DFT results

- Y₂H₂TeSe (P3̄m1, no. 164): r²SCAN + SOC valence spin splitting 0.00 meV, valence spin splitting coefficient α 0.00 eV Å, conduction spin splitting 0.00 meV, conduction spin splitting coefficient α 0.00 eV Å
- RbMnThS₄ (P1̄, no. 2): r²SCAN+rVV10 distance to the next valence band of its spin 0.02 eV